Simulation summary

Within HISS, a Si dangling bond (backed by two C and one N) with added O near the interface of nitrided SiO2 on 4H-SiC(11-20) (0.7 Å into the 4H-SiC from interface 2) (remark: one site in one model; the site was built around H, so may be tight; a lower structure may be missing; not checked against measurements) is found to have a passivation reaction energy (negative if exothermic) exchanging atoms with O2 molecules (Fermi level at mid-gap of 4H-SiC) of -2.91 eV and a passivation reaction energy (negative if exothermic) from H2O, releasing H2 (Fermi level at mid-gap of 4H-SiC) of -0.15 eV.
Within DFT-HSE06, a Si dangling bond (backed by two Si and one O) with added O near the interface of HfO2/SiO2 on Si(001) (0.6 Å into the silicon from its upper (001) interface with SiO2 (interface 1)) (remark: one site in one model; the site was built around H, so may be tight; a lower structure may be missing; the passivant also bonds to other atoms; the defect moves or rebonds away from this site; not checked against measurements) is found to have a passivation reaction energy (negative if exothermic) exchanging atoms with O2 molecules (Fermi level at mid-gap of Si) of -3.83 eV and a passivation reaction energy (negative if exothermic) from H2O, releasing H2 (Fermi level at mid-gap of Si) of -1.22 eV.